SrIr2SnSb(1 0 0) surface (P4/nmm, tetragonal), d_slab = 6.6 Å; r²SCAN; density of states within about 0.2 eV of the Fermi energy 0.563 states/eV per atom
SrAu5Ga(1 0 0) surface (I-4m2, tetragonal), d_slab = 10.7 Å; r²SCAN; vacuum work function 4.62 eV
Sr2La4Sn3O2 (I4/mmm, tetragonal), neutral Sr-site vacancy, 33-atom simulation cell, with respect to the elemental phases; HSE06 (remark: doubtful: it includes the strain energy of another functional's geometry); E_f 3.49 eV
Ta5Fe (C2/m, monoclinic); HSE12s; density of states within about 0.4 eV of the Fermi energy 0.798 states/eV per atom; spin polarisation in the vicinity of the Fermi level -5.11 %; largest local magnetic moment (spin contribution) 3.402 μ_B
RuPdGaAl (Pmmm), neutral Ru-on-Pd antisite, 32-atom cell; HLE17; density of states within about 0.4 eV of the Fermi energy 0.238 states/eV per atom
Y4SiSeS2 (P2/m, monoclinic), Lu-for-Y substitution (next to 3 S, 1 Se and 2 Si), sublattice concentration 1/16; r2SCAN+SOC (remark: doubtful: it includes the strain energy of another functional's geometry); substitutional energy 0.33 eV
ZnAl2Se3Te (P1, triclinic), neutral antisite Zn on the Se sublattice (site 3 of 3), 35-atom supercell; HSE06; calculated largest E_g near the Fermi energy 1.677 eV; calculated energy of the lowest unoccupied state relative to the highest occupied state 1.677 eV
MnFeS2 (P-4m2), sheet, 2 layers; rVV10 (remark: doubtful); magnetic moment 0.25 μB per atom
MoNiCu2(1 1 0) surface (P4mm, tetragonal), d_slab = 9.1 Å; HSE12s; vacuum work function 4.18 eV
Mo4NiCuAl10 (Pmmm, orthorhombic); r²SCAN; density of states within about 0.4 eV of the Fermi energy 0.422 states/eV per atom
Ag5In2Sn2(0 1 0) surface (P-1, triclinic), d_slab = 10.1 Å; HISS (remark: doubtful: it includes the strain energy of another functional's geometry); surface formation energy 0.52 J m-2
Sb4Te3 (R-3m, rhombohedral), Mn-for-Sb substitution (6-fold site), sublattice concentration 1/28; r2SCAN+rVV10 (remark: doubtful: the moment doesn't fit the electron count, so bands are partly filled on this k-mesh); M_tot per cell 4.612 μ_B; largest local magnetic moment (spin contribution) 4.488 μ_B
Na2AgCl3 (I4/mmm, tetragonal), neutral interstitial O, 30-atom simulation cell, with respect to the elemental phases; GGA-PBEsol; E_f 1.07 eV
FeCu2Al4 (R-3m), (0001) surface, 13.2 Å film; PBEsol+SOC (remark: doubtful); magnetic moment 0.00 μB per atom
Ag4Cu4PO5 (C2, monoclinic), well-separated dopants; r²SCAN; shortest P–P distance 4.887 Å
RuCo2Cu (I-4m2), (100) surface, 5.3 Å film; r²SCAN; magnetic moment 1.49 μB per atom
Zn6Se5Te (P31m), (10-10) surface, 12.1 Å film; r²SCAN; electron affinity χ 3.53 eV
W2TiMoSe8 (Cm, monoclinic), Nb-for-W substitution (site 2 of 2), sublattice concentration 1/4; r2SCAN+D3(BJ); substitutional energy -1.03 eV
Ca2Ag2SeTeF2 (P4mm, tetragonal); HSE06; atomic volume 19.8 Å³/atom
NaNiO6I(11-20) surface (P312, trigonal), d_slab = 7.4 Å; r²SCAN; largest local magnetic moment (spin contribution) 0.872 μ_B
SnGe7 (P-4m2), Al substituting for Sn, 1 in 4; r²SCAN; cell parameter a 4.063 Å; unit-cell parameter c 11.60 Å; avg. dopant–NN distance (4 neighbors) 2.470 Å; relative change in volume per atom -1.494 %
ZrIr5P (P4/mmm, tetragonal), neutral antisite Ir on the Zr sublattice, 28-atom supercell; r²SCAN; density of states within about 0.4 eV of the Fermi energy 0.585 states/eV per atom
In2Ga2PSb3 (Amm2), Ge substituting for Ga (next to 4 Sb), 1 in 8; SCAN+rVV10 (remark: doubtful: it includes the strain energy of another functional's geometry); substitutional energy 0.78 eV
SrPdO3 (Cmcm, orthorhombic); GGA-PBEsol; Debye temperature from elastic constants 476.9 K
MgZn2S2Te (Imm2), (100) surface, 10.0 Å film; HSE12; ionization energy 5.86 eV
Ba6IrPt (R-3), (10-10) surface, 11.0 Å film; HSE06; vacuum work function 2.33 eV
K2MgGeSe4, (100) film, about 12 Å thick (on the ordered crystal's own axes), with S for the outermost Se; vdW-DF; electron affinity χ 3.15 eV
ilmenite-type nickel titanium oxide(11-20) surface, d_slab = 10.0 Å; HSE06 (remark: not the ground state); magnetic moment 0.40 μB per atom
UFeAs2 (P4/nmm, tetragonal), Co-for-Fe substitution, doped with 25% cobalt; GGA-PBEsol (remark: doubtful); density of states within about 0.4 eV of the Fermi energy 1.562 states/eV per atom; spin polarisation in the vicinity of the Fermi level -20.44 %; M_tot per cell 0.245 μ_B; largest local magnetic moment (spin contribution) 0.876 μ_B
Mg3Ir2ZnSi2 (P3m1), neutral Mg-on-Ir antisite (site 2 of 2), 32-atom cell; GGA-PBEsol; density of states within about 0.4 eV of the Fermi energy 0.204 states/eV per atom
Ge2SiC (Pm, monoclinic), neutral Si-site vacancy (next to 2 Ge and 2 Si), 24-atom simulation cell, with respect to the elemental phases; r²SCAN; E_f 1.44 eV
Hf2WCr3 (R-3m, rhombohedral); r²SCAN; density of states within about 0.4 eV of the Fermi energy 0.602 states/eV per atom